DFT results

Q: What does r2SCAN+rVV10//rev-vdW-DF2 give for the surface reaction Al(CH3)I2_ads → Al(CH3)I_ads + I_ads on single-crystal Mo(111) (remark: the same calculation in rev-vdW-DF2 missed its lab check)?
A: The activation barrier from the adsorbed reactant is 0.09 eV and the energy of the transition state relative to the gas-phase reactant is -4.43 eV.

Task: estimate the rev-vdW-DF2 result for the surface reaction AlHF2_ads → AlF2_ads + H_ads on single-crystal Ru(0001) (remark: this method missed its lab check).
Answer: activation barrier from the adsorbed reactant 0.06 eV and energy of the transition state relative to the gas-phase reactant -2.35 eV

Task: estimate the rev-vdW-DF2 result for the reaction Rh(chd)* → Rh* + chd* on Rh(111) (chd: 1,3-cyclohexadiene) (remark: this method missed its lab check; DFT didn't follow the whole path).
Answer: activation barrier from the adsorbed reactant 0.70 eV